Simulation summary

formula, functional, remark, d-band centroid of outermost-layer Cu measured from the Fermi level [eV], d-band centroid of outermost-layer Ta measured from the Fermi level [eV]
Ta-substituted Cu(100) with 25% Ta in the first atomic layer, r2SCAN+rVV10, the added element's arrangement is assumed, -2.80, 0.01